## RbK2TlCl4 (P2/m)
vdW-DF-cx results
electron effective mass m*: 0.70 m_e

## CuGaSeS (Cc)
HSEsol results
electron effective mass m*: 0.15 m_e

## LaLuCu2O2Se2 (P4mm)
PBEsol+U results
electron effective mass m*: 0.22 m_e

## LaHSe₂ (P2₁/m)
PBEsol+D3(BJ) results
electron effective mass m*: 1.42 m_e

## ordered Cs₀.₅K₀.₂₅Rb₀.₂₅AuSe (Imm2)
mBEEF results
electron effective mass m*: 0.62 m_e

## HgHfO₃ (R3̄c)
DFT-PBEsol results
electron effective mass m*: 0.36 m_e

## ordered In₀.₅Ga₀.₅S (P3m1)
r2SCAN+D3(BJ) results
electron effective mass m*: 0.20 m_e

## SrPbCd₂O₂S₂ (P3m1)
rVV10 results
electron effective mass m*: 0.29 m_e

## BeCd3O4 (I-42m)
DFT (r2SCAN) results
electron effective mass m*: 0.17 m_e

## NaCuGaBO₄ (I4̄)
r2SCAN+D4 results
electron effective mass m*: 0.40 m_e

## ScAl2F9 (P-3m1)
DFT-PBEsol results
remark: doubtful
electron effective mass m*: 4.79 m_e

## ScInAu₂O₆ (P2/m)
DFT (r2SCAN) results
electron effective mass m*: 2.98 m_e

## ordered ZnS₀.₂Te₀.₈ (Imm2)
DFT (r2SCAN) results
electron effective mass m*: 0.14 m_e

## Ga₇PAs₆ (I4̄m2)
DFT (r2SCAN) results
electron effective mass m*: 0.06 m_e

## NaLiSe (P42/mmc)
DFT (LDA) results
electron effective mass m*: 0.24 m_e

## KGaTe₂ (I4/mcm)
MS-PBEl results
electron effective mass m*: 0.30 m_e